Q: What does GGA-PBEsol give for In3Ga2AlP6 (space group C222) (remark: without LO-TO splitting)?
A: The highest phonon wavenumber at q = 0 (without LO–TO splitting) is 415 1/cm.

Task: estimate the PET-OMat-S (machine-learned potential) result for Al2SbAs (space group R3m) (-2.4% biaxial strain in the (0001) plane) (remark: without LO-TO splitting).
Answer: highest phonon wavenumber at q = 0 (without LO–TO splitting) 355 1/cm

Q: What does GGA-PBE give for ordered In0.25Ga0.75N (space group P3m1) (cell parameters taken from InAl3N4)?
A: The CBM effective mass is 0.13 m_0.

Q: What does LDA give for YGa7P8 (space group P3m1)?
A: The calculated band gap E_g is 0.80 eV.

Q: What does LDA give for CaCu5-type Cu5Sr (biaxial ε_∥ = -1%, (0001) plane)?
A: The electronic DOS in a window of about ±0.2 eV centered on the Fermi energy is 0.493 states/eV per atom, the strain energy per atom is 1.548 meV/atom and the average of the two in-plane principal stresses (tension taken as positive) is -1.470 GPa.

Q: What does GGA-PBE give for GaAl2BP4 (space group Pm) (-2% biaxial strain in the (001) plane)?
A: The unit-cell edge length a is 7.329 angstrom, the lattice parameter b is 3.630 angstrom, the c-axis lattice parameter is 10.78 angstrom, the density is 2.992 g/cc, the mean nearest-neighbor separation is 2.185 angstrom and the shortest P nearest-neighbour distance is 1.992 angstrom.

Task: estimate the PBE+D3(BJ) result for AlAgOSe (space group Pmm2) (P = 0.5 GPa) (remark: doubtful).
Answer: electronic DOS in a window of about ±0.2 eV centered on the Fermi energy 0.129 states/eV per atom

Q: What does PBE+D3(BJ) give for WSe3 (space group P4/ncc)?
A: The orientationally averaged effective hole mass (harmonic average) is 0.571 m_0.